Task: estimate the DFT-r2SCAN result for osmium molybdenum nitride (OsMo₁₇N₃₆) in Cm.
Answer: formation energy per atom -0.32 eV atom⁻¹

Task: estimate the DFT-r2SCAN result for Nb₃₂ON₄₀ in Cm (no spin).
Answer: cell volume per atom 11.2 Å3/atom

Q: What does r2SCAN+rVV10 give for AlSbO₃ in R3̄?
A: The cell volume per atom is 13.9 Å3/atom.

Q: What does DFT-r2SCAN give for titanium oxide (Ti₃O) in P312?
A: The modulus of rigidity (G) is 75 GPa and the Young modulus is 195 GPa.

Q: What does DFT-r2SCAN give for zirconium nickel nitride (Zr₄Ni₂N) in Fd3̄m?
A: The bulk modulus K is 155 GPa.

Task: estimate the DD-r2SCANH with spin-orbit coupling result for CuMg₂BS₄ in I4̄.
Answer: calculated band gap Eg 3.72 eV

Task: estimate the DFT-r2SCAN result for BaZrGe₃O₉(202̄1) surface in P6̄c2 (remark: may be polar).
Answer: γ_surf 1.23 J/m^2

Task: estimate the r2SCAN+rVV10 result for yttrium gallium nitride (Y₄Ga₂N) in I4/mmm.
Answer: calculated density 5.23 g/cm^3, energy relative to the most stable decomposition products 89 meV per atom, crystal binding energy relative to isolated atoms 5.00 eV atom⁻¹ and DOS at EF 0.44 per eV per atom

Q: What does DFT-r2SCAN give for Zr3GeO8 in I-42m?
A: The formation energy per atom is -3.27 eV atom⁻¹.

Task: estimate the r2SCANh result for barium magnesium selenide (BaMg₂₆Se₂₇) in Fm3̄m.
Answer: net magnetization 0.00 Bohr magnetons per atom

Task: estimate the DFT-r2SCAN result for ScCuIn₂ intermetallic in Cmcm.
Answer: calculated density 7.12 g/cm^3, energy relative to the most stable decomposition products 59 meV per atom, crystal binding energy relative to isolated atoms 3.50 eV atom⁻¹ and DOS at EF 0.44 per eV per atom

Task: estimate the r2SCAN+rVV10 result for silver indium selenide (AgInSe₂) in R3̄m.
Answer: modulus of rigidity (G) 21 GPa and Young modulus 58 GPa